Simulation summary

NbW3Se7Te (P3m1) by GFN1-xTB (tight binding) -> DOS near EF (about ±0.4 eV) 0.360 states/eV per atom
Pt₁₂PdIn₃ (P4/mmm), neutral In-site vacancy (site 2 of 2), periodic cell with 32 atoms by r2SCAN -> DOS near EF (about ±0.4 eV) 0.843 states/eV per atom
ZrNb₂Al (P4/mmm), neutral Nb self-interstitial, periodic cell with 32 atoms by PBEsol -> DOS near EF (about ±0.4 eV) 0.800 states/eV per atom
Ba₃Sr₃AgZn₂ (P31m) by PBEsol -> DOS near EF (about ±0.4 eV) 1.271 states/eV per atom
Pt₈Sb (I4/mmm) by MS1 -> DOS near EF (about ±0.4 eV) 0.934 states/eV per atom
YRu₂Zn₂C (P4/mmm), neutral Zn self-interstitial, periodic cell with 24 atoms by r2SCAN -> DOS near EF (about ±0.4 eV) 0.373 states/eV per atom
IrPd₃ (I4/mmm), neutral antisite Pd on the Ir sublattice, periodic cell with 32 atoms by PBEsol -> DOS near EF (about ±0.4 eV) 1.461 states/eV per atom
B20 NiSi, Ir substituting for Si, substitution level 1/16 by PBEsol -> DOS near EF (about ±0.4 eV) 0.352 states/eV per atom